Calculated properties

* InCuTiCl₆ (P312, no. 149), +1.5% biaxial strain parallel to (0001): PET-OMAD-S (machine-learned potential) energy relative to the unstrained cell 1.316 meV/atom, mean in-plane stress, positive in tension 0.566 GPa
* Sn₃Mg₂Se₂Te₃ (Immm, no. 71), -1.5% biaxial strain parallel to (001): PBEsol energy relative to the unstrained cell 4.023 meV/atom, mean in-plane stress, positive in tension -1.595 GPa
* ordered Hf₀.₂₅Zr₀.₇₅O₂ (P1, no. 1), +0.75% biaxial strain parallel to (001): MACE-MPA-0 (machine-learned potential) energy relative to the unstrained cell 1.749 meV/atom, mean in-plane stress, positive in tension 3.192 GPa
* Cu₂InGa₄ (C2/m, no. 12), -3% biaxial strain parallel to (100): PBEsol (remark: doubtful) energy relative to the unstrained cell 10.90 meV/atom
* ordered Cd₀.₂Zn₀.₈S₀.₄Se₀.₆ (Imm2, no. 44), -2% biaxial strain parallel to (100): Stillinger-Weber (force field) energy relative to the unstrained cell 7.082 meV/atom, mean in-plane stress, positive in tension -2.550 GPa
* TiVN₂ (C2/m, no. 12), uniaxially strained by -0.75% along [001]: CHGNet 0.3.0 (machine-learned potential) energy relative to the unstrained cell 0.195 meV/atom, uniaxial stress, positive in tension -0.868 GPa
* Sr₂Sc₂O₅ (P4/mmm, no. 123), -2.25% biaxial strain parallel to (100): PBEsol energy relative to the unstrained cell 5.408 meV/atom, mean in-plane stress, positive in tension -2.995 GPa
* Sc₂S₃ (Fddd, no. 70), uniaxially strained by +0.8% along [001]: SevenNet-l3i5 (machine-learned potential) energy relative to the unstrained cell 0.402 meV/atom, uniaxial stress, positive in tension 0.746 GPa
* ZnWO4 (P2/c), -1% biaxial strain in the (010) plane: r²SCAN energy relative to the unstrained cell 1.853 meV/atom, mean in-plane stress, positive in tension -2.724 GPa
* Cr3Se4 (P-1), +1.5% biaxial strain in the (001) plane: PET-OMat-S (machine-learned potential) (remark: doubtful) energy relative to the unstrained cell 2.915 meV/atom, mean in-plane stress, positive in tension 1.532 GPa
* MgIn₂ (I4/mmm, no. 139), uniaxially strained by +4.5% along [110]: PBEsol (remark: doubtful) energy relative to the unstrained cell 2.439 meV/atom
* RuO₄ (C2/c, no. 15), uniaxially strained by +0.75% along [100]: MACE-MPA-0+D3(BJ) (machine-learned potential) energy relative to the unstrained cell 0.100 meV/atom, uniaxial stress, positive in tension 0.276 GPa
* ordered Cd₀.₄Mg₀.₆S₀.₆Se₀.₄ (Imm2, no. 44), -0.8% biaxial strain parallel to (010): PET-MAD-S 1.6+D3(BJ) (machine-learned potential) energy relative to the unstrained cell 0.830 meV/atom, mean in-plane stress, positive in tension -0.678 GPa
* ordered Ba₀.₂₅Sr₀.₇₅ZrO₃ (P4̄2m, no. 111), +0.5% biaxial strain parallel to (001): PBEsol energy relative to the unstrained cell 0.574 meV/atom, mean in-plane stress, positive in tension 1.420 GPa
* CuIr₇ (Fm3̄m, no. 225), -3% biaxial strain parallel to (001): GFN1-xTB (tight binding) energy relative to the unstrained cell 23.56 meV/atom, mean in-plane stress, positive in tension -9.360 GPa
* Ga₄AlInN₆ (Cmmm, no. 65), uniaxially strained by -1.6% along [001]: PBEsol energy relative to the unstrained cell 2.025 meV/atom, uniaxial stress, positive in tension -4.196 GPa
* Ag₃AuCd₂O₈ (P1̄, no. 2), (010) in-plane biaxial strain of -3.6%, no out-of-plane cell relaxation: PBEsol energy relative to the unstrained cell 31.79 meV/atom, mean in-plane stress, positive in tension -12.27 GPa
* ordered Mg₀.₅Zn₀.₅Te (Pmn2₁, no. 31), uniaxially strained by +1% along [100]: PET-MAD-S 1.6+D3(BJ) (machine-learned potential) energy relative to the unstrained cell 0.449 meV/atom, uniaxial stress, positive in tension 0.466 GPa
* Sr₂Zn₃Al₅ (P4̄m2, no. 115), -1.5% biaxial strain parallel to (110): r²SCAN energy relative to the unstrained cell 3.523 meV/atom, mean in-plane stress, positive in tension -1.790 GPa
* ordered Si₀.₃₇₅Ge₀.₆₂₅ (R3m, no. 160), (0001) in-plane biaxial strain of +3%, no out-of-plane cell relaxation: MACE-MPA-0 (machine-learned potential) energy relative to the unstrained cell 22.19 meV/atom, mean in-plane stress, positive in tension 4.946 GPa
* CrPt₂In (P4/mmm, no. 123), +2.4% biaxial strain parallel to (001): MACE-MPA-0 (machine-learned potential) energy relative to the unstrained cell 7.249 meV/atom, mean in-plane stress, positive in tension 2.715 GPa
* ordered CdS₀.₅Se₀.₂₅Te₀.₂₅ (P3m1, no. 156), uniaxially strained by -3% along [0001]: AM05 energy relative to the unstrained cell 4.527 meV/atom, uniaxial stress, positive in tension -1.657 GPa
* Zr₂TiPtS₈ (P2/m, no. 10), under uniaxial strain of +3.6% in the [010] direction, other dimensions fixed: r2SCAN+D3(BJ) energy relative to the unstrained cell 12.32 meV/atom, uniaxial stress, positive in tension 5.261 GPa
* Zr₅NbC₅ (C2/m, no. 12), under uniaxial strain of +1.5% in the [001] direction, other dimensions fixed: PET-OMAD-S (machine-learned potential) energy relative to the unstrained cell 3.059 meV/atom, uniaxial stress, positive in tension 4.807 GPa